Compound, Symmetry, Method, Remark, Result
Co₄Sc₃GaCr₄O₁₆, "P2, #3", DFT-HSE06, -, calculated band gap 3.93 eV
ReCo₈(100), "I4/mmm, #139", DFT-r2SCAN, -, work function 4.48 eV
Nd₂NiO₄, "Immm, #71", r2SCAN+U, -, formation energy -2.91 eV/atom
MnCoGe2, P21, DFT-r2SCAN, -, net magnetic moment 0.00 μB/atom
Zr₃AsSe, "Pnma, #62", DFT-r2SCAN, -, volume 20.0 Å³/atom
ZnV₂O₆, "C2/m, #12", DFT-r2SCAN, -, electronic permittivity by r2SCAN 4.46
Ga₅V₄O₁₆(PO₄)·H₂O, "P1, #1", DFT-r2SCAN, -, volume 16.6 Å³/atom
Ba₂AlSbTe₂, "Pnma, #62", r2SCAN+rVV10, -, density 5.23 g/cm³; energy above competing phases 91 meV/atom; cohesive energy 4.06 eV/atom
BSb, "F4̄3m, #216", r2SCAN+rVV10, -, bulk modulus 107 GPa
Li₂W₅S₁₂, "P2, #3", r2SCAN+rVV10, -, calculated band gap 1.47 eV
Nb₆SbTe, "Pm3̄, #200", DFT-r2SCAN, -, density 9.14 g/cm³; energy above competing phases 0 meV/atom; cohesive energy 5.71 eV/atom; states at Fermi level 0.41 per eV per atom
NaSc₂Al₇C₇(0001), "P6̄m2, #187", DFT-r2SCAN, may be polar, surface energy 0.99 J/m2